{"compound": "Ba6Ni5O15", "space_group": "R32", "system": "Ag substituting for Ni (site 2 of 3), 1 in 5", "method": "DFT (r2SCAN)", "unit-cell edge length a [Å]": 9.998, "length of lattice vector c [Å]": 13.04, "mean distance between the dopant and its 6 nearest neighbours [Å]": 2.171, "change in average atomic volume [%]": 3.797}